We ran SevenNet-0 (machine-learned potential) on lanthanum-site lutetium (Lu_La) (next to 3 As, 2 Bi and 1 Sb) in La4As2SbBi (P2/m) (site fraction 1/16) and found that its substitution energy is 0.48 eV.